DFT results

Compound, Space group, System, Method, Remark, Result
DyCoSi4, Pbam, -, DFT-PBE, -, V/N 17.4 Å3/atom
Pb2CrWTe6, -, 2D sheet, hybrid DFT (HSE06), -, maximum atom-resolved spin moment 3.187 Bohr magnetons
AuAg3, Cmmm, under uniaxial strain of +1.5% in the [001] direction, PET-OMat-S (machine-learned potential), -, V/N 17.9 Å3/atom
PdFe3, R-3m, -, WC, -, density of states within about 0.2 eV of the Fermi energy 0.870 states/eV per atom; average vF 3.074 10⁵ m/s; spin polarization near EF -65.71 %; maximum atom-resolved spin moment 2.803 Bohr magnetons
Sn, Pmmn, -, WC, doubtful: it includes the strain energy of another functional's geometry, structural energy difference relative to the Pm-3m form -38.53 meV/atom
In6PNAs2Sb2, Cm, +3.6% shear strain between [100] and [010], DFT-PBEsol, -, strain energy per atom 3.502 meV/atom; shear stress τ 1.154 GPa
TiIn2, I4/mmm, -, DFT (r2SCAN), -, V/N 21.1 Å3/atom
W4Se7Te, Cm, "biaxial ε∥ = -2.4%, (100) plane", PBE+D3(BJ), -, unit-cell edge length a 26.77 Å; b lattice parameter 3.228 Å; c lattice constant 5.585 Å; calculated density 9.961 g/cm³; ⟨dNN⟩ 2.538 Å; shortest Te–neighbor distance in the first coordination shell 2.700 Å
ZrHfO4, P2/c, -, DFT-PBE, -, calculated energy gap 4.13 eV
MgZn5O6, Cm, +0.8% biaxial strain in the (001) plane, DFT-PBE, -, longest O bond length in the first coordination shell 2.023 Å; relative change in the (001) interplanar spacing -0.893 %
EuScMn4P4, P2/m, +2.4% uniaxial strain along [010], DFT-PBEsol, -, longest P bond length in the first coordination shell 2.297 Å; mean strain normal to the load axis -0.822 %
PtNiGe2, Pmc21, +1.2% uniaxial strain along [010], DFT-PBEsol, -, V/N 14.7 Å3/atom
MoReS2Se2, -, "2D sheet, under an in-plane biaxial strain of +1.5%", PBE+SOC, -, density of states within about 0.2 eV of the Fermi energy 0.581 states/eV per atom
MoWN2, P-6m2, cell parameters taken from CrWN2, DFT-PBEsol, -, ⟨dNN⟩ 2.098 Å; average nearest-neighbor distance at the 6-coordinate Mo site 2.113 Å
MgGeO2, Cmc2_1, -, r2SCAN+rVV10, -, calculated energy gap 2.21 eV
HfTiV2N4, P2/m, "biaxial ε∥ = +3%, (001) plane", GFN1-xTB (tight binding), doubtful: it relaxed to a cell whose proportions differ from the given one's by over 8%, V/N 8.9 Å3/atom